Calculated properties

- C4H14Cl2N2 (P21/c): r2SCAN+rVV10 average Bader volume of C 8.1 Å^3, average Bader volume of H 4.9 Å^3, average Bader volume of N 13.0 Å^3, average Bader volume of Cl 34.4 Å^3
- orthorhombic Tl2MgO4 (Imma, orthorhombic): r2SCAN average Bader volume of Tl 17.3 Å^3, average Bader volume of Mg 4.8 Å^3, average Bader volume of O 14.1 Å^3
- tetragonal AuPb3 (I-42m, tetragonal): r2SCAN average Bader volume of Au 25.8 Å^3, average Bader volume of Pb 28.1 Å^3
- orthorhombic CaFeIr (Imma, orthorhombic): r2SCAN average Bader volume of Ca 12.4 Å^3, average Bader volume of Fe 15.0 Å^3, average Bader volume of Ir 24.6 Å^3
- orthorhombic HfCuAl (Imma, orthorhombic): r2SCAN average Bader volume of Hf 16.3 Å^3, average Bader volume of Cu 17.8 Å^3, average Bader volume of Al 13.2 Å^3
- orthorhombic FeCo2Pt6 (Fmmm, orthorhombic): r2SCAN average Bader volume of Fe 9.4 Å^3, average Bader volume of Co 9.9 Å^3, average Bader volume of Pt 16.4 Å^3
- orthorhombic CoInZrS3 (Cmcm, orthorhombic): r2SCAN average Bader volume of Co 12.3 Å^3, average Bader volume of In 25.8 Å^3, average Bader volume of Zr 12.5 Å^3, average Bader volume of S 25.1 Å^3
- cubic FeRhIrAl (F-43m, cubic): r2SCAN average Bader volume of Fe 9.5 Å^3, average Bader volume of Rh 17.7 Å^3, average Bader volume of Ir 21.7 Å^3, average Bader volume of Al 4.8 Å^3
- rhombohedral ZnGaPS (R3m, rhombohedral): r2SCAN average Bader volume of Zn 13.8 Å^3, average Bader volume of Ga 14.2 Å^3, average Bader volume of P 25.9 Å^3, average Bader volume of S 26.0 Å^3
- Sc2PdIn8 (P4/mmm): r2SCAN average Bader volume of Sc 13.3 Å^3, average Bader volume of Pd 20.9 Å^3, average Bader volume of In 24.8 Å^3
- monoclinic KAl3Si3O10(OH)2 (Cc, monoclinic): r2SCAN average Bader volume of K 20.1 Å^3, average Bader volume of Al 3.3 Å^3, average Bader volume of H 2.4 Å^3, average Bader volume of Si 2.7 Å^3, average Bader volume of O 15.9 Å^3
- Sr4BiAsN (Cmcm): r2SCAN+rVV10 average Bader volume of Sr 20.5 Å^3, average Bader volume of Bi 57.1 Å^3, average Bader volume of As 50.6 Å^3, average Bader volume of N 19.2 Å^3
- monoclinic La6P5Te (C2/m, monoclinic): r2SCAN+rVV10 average Bader volume of La 22.7 Å^3, average Bader volume of P 33.4 Å^3, average Bader volume of Te 39.6 Å^3
- monoclinic Pu2HCl3 (C2/m, monoclinic): r2SCAN+U average Bader volume of Pu 23.9 Å^3, average Bader volume of H 9.6 Å^3, average Bader volume of Cl 30.1 Å^3
- orthorhombic C3H7MnNO7 (P212121, orthorhombic): r2SCAN+U+rVV10 average Bader volume of N 12.2 Å^3, average Bader volume of H 4.1 Å^3, average Bader volume of Mn 10.1 Å^3, average Bader volume of C 6.4 Å^3, average Bader volume of O 16.5 Å^3
- TaVMoO6 (P-31c): r2SCAN+U average Bader volume of Ta 8.9 Å^3, average Bader volume of V 7.7 Å^3, average Bader volume of Mo 10.8 Å^3, average Bader volume of O 12.1 Å^3